r²SCAN gives Zr replacing Al at the Σ5 (310) symmetric tilt boundary about [001] in the θ phase CuAl2 (substituting for Al 1.3 Å from the boundary plane, one solute atom per 0.91 nm²) (remark: not checked against measurements) a bulk-to-segregation-site energy difference for the solute, substitutional in bulk CuAl2 as reference (negative = exothermic segregation) of -0.28 eV.

r²SCAN gives Si_Al at the coincidence-site-lattice interface between Al-terminated θ-CuAl2(001) and N-terminated WC-type TaN(0001) (one solute atom per 1.08 nm², matched at 3:15 surface cells, rotated by 15°, TaN strained by 0.1% and -3.7%) (remark: not checked against measurements; an idealized interface, with no sites tried inside the TaN) an E_seg,min (from a substitutional site in bulk CuAl2, negative if bound) of -0.44 eV.